First-principles data

TiWO4 (space group C2/m), in the TiVO4 lattice; PBEsol; computed band gap: 0.00 eV
Cr2Ir3Pt3 (space group Fmmm), in the Cr2Co3Ir3 lattice; HISS; magnetic moment: 0.63 μB/atom
Sc4Co2NiZn (space group R-3m); SevenNet-l3i5 (machine-learned potential); volume: 16.3 Å³/atom
Gd2Mn2O7 (space group C2/m); MS-B86bl; density of states within about 0.4 eV of the Fermi level: 0.204 states/eV per atom; spin polarisation near the Fermi level: 99.63 %; largest spin moment on one atom: 6.846 μB